Calculated properties

| formula | system | functional | Si-N distance (bond that the reaction forms) [Å] | Si-N Mayer bond order (bond that the reaction forms) |
|---|---|---|---|---|
| intermediate of the gas-phase ligand exchange Sc(Me-amd)Cp2 + Si2H6 → ScHCp2 + CH3NC(CH3)N(CH3)SiH2SiH3 | singlet, with both the old and the new bonds; Me-amd: N,N'-dimethylacetamidinate | ωB97X-D3(BJ) | 2.05 | 0.50 |